Simulation summary

formula & symmetry & system & functional & nearest-neighbour As–P distance, charge state 0 [Å] & displacement of As from the lattice site in charge state 0 [Å] & nearest-neighbour As–P distance, charge state -1 [Å] & displacement of As from the lattice site in charge state -1 [Å] \\
\hline
zinc-blende GaP & F-43m & As on Ga's site & HSE06 hybrid DFT & 2.42 & 0.19 & 2.39 & 0.79 \\